amorphous InGaZnO4 quenched at 3 K/ps, O atom (bonded to 1 In, 1 Ga and 2 Zn; 2.82 Å from the defect) (the lower in shift of 2 such) at an O vacancy holding one H (charge -1; as H on metal; the missing O was bonded to 1 In, 1 Ga and 2 Zn; nearest metals Ga at 1.2 Å, Ga at 1.7 Å, Ga at 2.8 Å, Zn at 3.0 Å and In at 3.3 Å) by DFT (r2SCAN) (remark: not checked against measurements; a learned potential made the glass; it may ionize in a larger cell; metals trap two of the electrons, and in HSE06 such forms are almost never as stable as charge +1; without the cell's charged background, about 0.2 eV higher per unit of positive charge; with the core hole its sign may differ) → initial-state oxygen 1s core-electron binding energy minus its mean value in the film without defects -0.25 eV, initial-state O 1s core-level shift (CLS) from the same atom's binding energy in the pristine structure -0.36 eV
a-InGaZnO (In:Ga:Zn = 3:2:1), O atom (bonded to 3 In and 1 Zn; 2.99 Å from the defect) at an O vacancy (charge +2; the missing O was bonded to 2 In and 1 Ga; nearest metals In at 2.2 Å, Ga at 2.3 Å, In at 2.6 Å, In at 3.0 Å and Ga at 3.4 Å) by DFT (r2SCAN) (remark: not checked against measurements; a learned potential made the glass; without the cell's charged background, about 0.2 eV higher per unit of positive charge; with the core hole its sign may differ) → initial-state oxygen 1s core-electron binding energy minus its mean value in the film without defects 0.15 eV, initial-state O 1s core-level shift (CLS) from the same atom's binding energy in the pristine structure 0.24 eV
a-InGaZnO (In:Ga:Zn = 4:2:3), O atom (neighbours In at 2.08 Å (which has 5 O), In at 2.09 Å (5 O), In at 2.11 Å (4 O); 2.45 Å from the defect) at interstitial H (charge -1; as H on metal; nearest metals In at 1.8 Å, In at 2.2 Å, Zn at 2.4 Å, In at 2.5 Å and In at 3.1 Å) by DFT (r2SCAN) (remark: not checked against measurements; a learned potential made the glass; usually not the lowest form at this charge; without the cell's charged background, about 0.2 eV higher per unit of positive charge; with the core hole its sign may differ) → initial-state oxygen 1s core-electron binding energy minus its mean value in the film without defects -0.31 eV, initial-state O 1s core-level shift (CLS) from the same atom's binding energy in the pristine structure -0.73 eV
a-InGaZnO (In:Ga:Zn = 2:1:2), O atom (bonded to 2 In, 1 Ga and 1 Zn; 3.13 Å from the defect) at an O vacancy holding one H (charge -1; as H on metal; the missing O was bonded to 3 In and 1 Ga; nearest metals Ga at 1.6 Å, In at 2.2 Å, In at 2.4 Å, In at 2.5 Å and Ga at 3.4 Å) by DFT (r2SCAN) (remark: not checked against measurements; a learned potential made the glass; the structure isn't a minimum in HSE06; it may ionize in a larger cell; metals trap two of the electrons, and in HSE06 such forms are almost never as stable as charge +1; without the cell's charged background, about 0.2 eV higher per unit of positive charge; with the core hole its sign may differ) → initial-state oxygen 1s core-electron binding energy minus its mean value in the film without defects 0.29 eV, initial-state O 1s core-level shift (CLS) from the same atom's binding energy in the pristine structure -0.12 eV
In-Zn-O in the amorphous phase (In:Zn at. ratio 1:3), O atom (bonded to 1 In and 3 Zn; 2.60 Å from the defect) at an O vacancy holding one H (charge +1; as H on metal; the missing O was bonded to 1 In and 3 Zn; nearest metals Zn at 1.9 Å, In at 2.1 Å, Zn at 2.3 Å, Zn at 2.8 Å and Zn at 3.2 Å) by DFT (r2SCAN) (remark: not checked against measurements; a learned potential made the glass; without the cell's charged background, about 0.2 eV higher per unit of positive charge; with the core hole its sign may differ) → initial-state oxygen 1s core-electron binding energy minus its mean value in the film without defects 0.48 eV, initial-state O 1s core-level shift (CLS) from the same atom's binding energy in the pristine structure 0.19 eV
a-InGaZnO (In:Ga:Zn = 3:1:2), O atom (bonded to 1 In, 1 Ga and 1 Zn; 3.69 Å from the defect) at an O vacancy (charge 0; the missing O was bonded to 3 In; nearest metals In at 1.3 Å, In at 1.9 Å, In at 2.6 Å, In at 3.6 Å and Zn at 3.8 Å) by DFT (r2SCAN) (remark: not checked against measurements; a learned potential made the glass; with the core hole its sign may differ) → initial-state oxygen 1s core-electron binding energy minus its mean value in the film without defects -0.20 eV, initial-state O 1s core-level shift (CLS) from the same atom's binding energy in the pristine structure -0.12 eV
a-InGaZnO (In:Ga:Zn = 5:1:6), O atom (bonded to 4 In; 2.54 Å from the defect) at interstitial H (charge -1; as H on metal; nearest metals In at 1.9 Å, In at 1.9 Å, In at 2.8 Å, Zn at 3.0 Å and Zn at 3.2 Å) by DFT (r2SCAN) (remark: not checked against measurements; a learned potential made the glass; usually not the lowest form at this charge; without the cell's charged background, about 0.2 eV higher per unit of positive charge; with the core hole its sign may differ) → initial-state oxygen 1s core-electron binding energy minus its mean value in the film without defects 0.56 eV, initial-state O 1s core-level shift (CLS) from the same atom's binding energy in the pristine structure 0.27 eV
amorphous In-Ga-Zn oxide (In:Ga:Zn = 1:3:2), O atom (bonded to 1 In and 2 Ga; 3.62 Å from the defect) at an O vacancy holding one H (charge +1; as H on metal; the missing O was bonded to 2 In, 1 Ga and 1 Zn; nearest metals In at 2.1 Å, In at 2.2 Å, Ga at 2.2 Å, Zn at 2.6 Å and Zn at 3.6 Å) by DFT (r2SCAN) (remark: not checked against measurements; a learned potential made the glass; without the cell's charged background, about 0.2 eV higher per unit of positive charge; with the core hole its sign may differ) → initial-state oxygen 1s core-electron binding energy minus its mean value in the film without defects 0.62 eV, initial-state O 1s core-level shift (CLS) from the same atom's binding energy in the pristine structure 0.00 eV
amorphous In-Ga-Zn oxide (In:Ga:Zn = 1:2:1), O atom (bonded to 2 Ga and 1 Zn; 2.68 Å from the defect) at an O vacancy (charge 0; the missing O was bonded to 1 In and 2 Ga; nearest metals Ga at 1.4 Å, In at 1.7 Å, Ga at 2.9 Å, Zn at 3.3 Å and Ga at 3.4 Å) by DFT (r2SCAN) (remark: not checked against measurements; a learned potential made the glass; with the core hole its sign may differ) → initial-state oxygen 1s core-electron binding energy minus its mean value in the film without defects 0.26 eV, initial-state O 1s core-level shift (CLS) from the same atom's binding energy in the pristine structure 0.13 eV
a-InGaZnO (In:Ga:Zn = 10:1:1), O atom (bonded to 2 In, 1 Ga and 1 Zn; 3.58 Å from the defect) at an O vacancy holding one H (charge +1; as H on metal; the missing O was bonded to 2 In, 1 Ga and 1 Zn; nearest metals In at 2.1 Å, Zn at 2.2 Å, In at 2.2 Å, Ga at 2.4 Å and In at 3.6 Å) by DFT (r2SCAN) (remark: not checked against measurements; a learned potential made the glass; without the cell's charged background, about 0.2 eV higher per unit of positive charge; with the core hole its sign may differ) → initial-state oxygen 1s core-electron binding energy minus its mean value in the film without defects 0.20 eV, initial-state O 1s core-level shift (CLS) from the same atom's binding energy in the pristine structure 0.08 eV
amorphous In-Ga oxide (In:Ga = 1:1), O atom (bonded to 1 In and 2 Ga; 3.18 Å from the defect) at interstitial H (charge +1; as a hydroxyl; nearest metals Ga at 2.4 Å, In at 2.7 Å, Ga at 2.8 Å, In at 2.9 Å and In at 3.1 Å) by DFT (r2SCAN) (remark: not checked against measurements; a learned potential made the glass; includes a lasting rearrangement of the glass; without the cell's charged background, about 0.2 eV higher per unit of positive charge; with the core hole its sign may differ) → initial-state oxygen 1s core-electron binding energy minus its mean value in the film without defects 0.25 eV, initial-state O 1s core-level shift (CLS) from the same atom's binding energy in the pristine structure 0.30 eV
a-InGaZnO (In:Ga:Zn = 2:1:3), O atom (bonded to 2 In and 2 Zn; 2.92 Å from the defect) at an O vacancy holding one H (charge +1; as H on metal; the missing O was bonded to 2 In and 2 Zn; nearest metals In at 1.9 Å, Zn at 1.9 Å, In at 2.4 Å, Zn at 2.4 Å and Zn at 3.7 Å) by DFT (r2SCAN) (remark: not checked against measurements; a learned potential made the glass; without the cell's charged background, about 0.2 eV higher per unit of positive charge; with the core hole its sign may differ) → initial-state oxygen 1s core-electron binding energy minus its mean value in the film without defects 0.13 eV, initial-state O 1s core-level shift (CLS) from the same atom's binding energy in the pristine structure 0.20 eV
In-Zn-O in the amorphous phase (In:Zn at. ratio 1:1), O atom (bonded to 2 In and 2 Zn; 3.35 Å from the defect) at interstitial H (charge +1; as a hydroxyl; nearest metals Zn at 2.3 Å, Zn at 2.5 Å, In at 2.7 Å, Zn at 2.7 Å and In at 2.9 Å) by DFT (r2SCAN) (remark: not checked against measurements; a learned potential made the glass; includes a lasting rearrangement of the glass; without the cell's charged background, about 0.2 eV higher per unit of positive charge; with the core hole its sign may differ) → initial-state oxygen 1s core-electron binding energy minus its mean value in the film without defects -0.16 eV, initial-state O 1s core-level shift (CLS) from the same atom's binding energy in the pristine structure 0.00 eV
In-Ga-O in the amorphous phase (In:Ga at. ratio 2:1), O atom (bonded to 3 Ga; 2.59 Å from the defect) at interstitial H (charge -1; as a hydroxyl; nearest metals Ga at 2.3 Å, In at 2.6 Å, Ga at 2.7 Å, In at 3.0 Å and Ga at 3.5 Å) by DFT (r2SCAN) (remark: not checked against measurements; a learned potential made the glass; it may ionize in a larger cell; metals trap two of the electrons, and in HSE06 such forms are almost never as stable as charge +1; includes a lasting rearrangement of the glass; without the cell's charged background, about 0.2 eV higher per unit of positive charge; with the core hole its sign may differ) → initial-state oxygen 1s core-electron binding energy minus its mean value in the film without defects -0.14 eV, initial-state O 1s core-level shift (CLS) from the same atom's binding energy in the pristine structure 0.15 eV
amorphous In-Ga-Zn oxide (In:Ga:Zn = 1:3:6), O atom (bonded to 1 In, 1 Ga and 1 Zn; 3.81 Å from the defect) at interstitial H (charge -1; as H on metal; nearest metals Ga at 1.6 Å, In at 2.4 Å, Zn at 2.9 Å, Ga at 2.9 Å and Ga at 3.0 Å) by DFT (r2SCAN) (remark: not checked against measurements; a learned potential made the glass; usually not the lowest form at this charge; without the cell's charged background, about 0.2 eV higher per unit of positive charge; with the core hole its sign may differ) → initial-state oxygen 1s core-electron binding energy minus its mean value in the film without defects -0.49 eV, initial-state O 1s core-level shift (CLS) from the same atom's binding energy in the pristine structure 0.02 eV
In2O3 (amorphous), O atom (bonded to 5 In; to 4 In without the defect; 3.39 Å from the defect) at an O vacancy (charge +2; the missing O was bonded to 4 In; nearest metals In at 1.9 Å, In at 2.3 Å, In at 2.6 Å, In at 2.8 Å and In at 3.0 Å) by DFT (r2SCAN) (remark: not checked against measurements; a learned potential made the glass; without the cell's charged background, about 0.2 eV higher per unit of positive charge; with the core hole its sign may differ) → initial-state oxygen 1s core-electron binding energy minus its mean value in the film without defects 0.19 eV, initial-state O 1s core-level shift (CLS) from the same atom's binding energy in the pristine structure 0.15 eV